We ran Boltzmann equation in the hybrid HSE06 on PbSb2O6-type calcium metaantimonate (temperature: 300) and found that its average lattice thermal conductivity at 300 K from the Boltzmann transport equation (HSE06) is 13.10 W/m·K, its lowest directional lattice thermal conductivity at 300 K from the Boltzmann transport equation with HSE06 is 5.53 W/m·K, its κ$_{L}$,max/κ$_{L}$,min at 300 K (HSE06, BTE) is 3.06, its avg. phonon linewidth/frequency (300 K, BTE, HSE06) is 0.84 % and its proportion of lattice thermal conductivity due to interband phonon tunnelling at 300 K (Boltzmann transport, HSE06) is 1.58 %.
We ran r²SCAN+rVV10 on Zr$_{3}$GeSi (Cmmm, #65) and found that its magnetic moment per atom is 0.0 Bohr magnetons per atom.
When CrP$_{2}$O$_{7}$ (P2$_{1}$, #4) is calculated with r²SCAN+U, the mean free path at which the normalized cumulative κ$_{ph}$ reaches 0.5 at 300 K in r²SCAN+U BTE calculations is 19.2 nm and the four-phonon scattering fraction for heat-carrying modes at 300 K from the Boltzmann transport equation with r2SCAN+U is 17.8 %.
We ran r²SCAN+U on Gd3CuO6 (P-1) (temperature: 300) (remark: without scattering by spins) and found that its r2SCAN+U Boltzmann-transport lattice thermal conductivity κ$_{l}$ along the highest-κ direction at 300 K is 4.08 W/m·K, its r2SCAN+U BTE mean phonon thermal conductivity at 300 K neglecting phonon-isotope scattering is 3.72 W/m·K, its lattice thermal conductivity along the a axis at 300 K from the Boltzmann transport equation with r2SCAN+U is 4.06 W/m·K, its r2SCAN+U phonon thermal conductivity in the b direction at 300 K from the Boltzmann transport equation is 3.94 W/m·K and its c-axis lattice thermal conductivity at 300 K from the Boltzmann transport equation with r2SCAN+U is 3.22 W/m·K.
When TaVO5 (Pnma) is calculated with HSE06 hybrid DFT, the calculated band-gap energy is 3.5 eV.
When Ga$_{4}$Co$_{2}$Tc (P4/mmm, #123) is calculated with r2SCAN meta-GGA, the ρ is 8.60 g cm⁻³, the energy relative to competing phases is 46 meV/atom, the cohesive energy is 4.04 eV atom⁻¹ and the DOS at the Fermi level is 0.51 per eV per atom.
When V8O (P42/mnm) is calculated with r2SCAN meta-GGA, the bulk modulus B$_{0}$ is 211 GPa.
When Fe$_{17}$Gd$_{2}$C$_{3}$ (R$\bar{3}$m, #166) is calculated with r²SCAN+DMFT at 600 K with a fixed double counting, the relative resistivity variation (assumed scattering rate 1/τ → 0.1/τ) is 6 %, the S²σ (paramagnetic, DMFT, T = 600 K) is 0.0 μW/(cm K²) and the electronic contribution to the thermal conductivity of the paramagnetic phase at 600 K (DMFT) is 13.0 W/m·K.
We ran r2SCAN meta-GGA on WHf$_{2}$Si$_{2}$ (P4/mbm, #127) and found that its V/N is 16 Å3/atom.
We ran HSE06 hybrid DFT on lutetium oxyhydroxide (LuO(OH)) (P2$_{1}$/m, #11) (remark: without LO-TO splitting) and found that its highest optical phonon frequency at Γ is 3880 1/cm.
We ran r2SCAN meta-GGA on ScTi2N3 (Immm) and found that its smallest principal value of the phonon-limited resistivity tensor at 300 K is 17.13 μΩ-cm.
We ran r²SCAN+rVV10 on InSb$_{2}$Se (C2/m, #12) and found that its shear modulus is 12 GPa and its Young modulus is 29 GPa.
We ran r2SCAN meta-GGA on sulvanite-type copper tantalum sulfide and found that its phononic thermal conductivity κ$_{ph}$ parallel to the crystallographic a axis at 300 K from the BTE at the r2SCAN level is 4.93 W/m·K, its lattice thermal conductivity along the b axis at 300 K (BTE, r2SCAN) is 4.93 W/m·K, its κ$_{ph}$ ∥ c (300 K, BTE, r2SCAN) is 4.93 W/m·K, its Λ at κ$_{cum}$/κ$_{L}$ = 0.5 (r2SCAN phonon BTE, 300 K) is 73.9 nm, its κ$_{L}$ (avg., isotopically pure, 300 K, r2SCAN-BTE) is 4.96 W/m·K and its four-phonon scattering rate of heat-carrying phonons normalized to their total rate at 300 K (Boltzmann equation, r2SCAN functional) is 11.5 %.
We ran r2SCAN meta-GGA on Zn$_{4}$O$_{3}$S(110) (I$\bar{4}$2m, #121) and found that its surface formation energy is 0.8 J/m².
When lutetium stannate (Lu$_{2}$Sn$_{2}$O$_{7}$) (Fd$\bar{3}$m, #227) is calculated with r²SCANh, the calculated band-gap energy is 4.4 eV.
We ran r²SCAN+U on SrCaCuP$_{2}$O$_{8}$ (P$\bar{1}$, #2) and found that its mean free path at which the normalized cumulative κ$_{ph}$ reaches 0.5 at 300 K in r²SCAN+U BTE calculations is 20.4 nm and its four-phonon scattering fraction for heat-carrying modes at 300 K from the Boltzmann transport equation with r2SCAN+U is 8.0 %.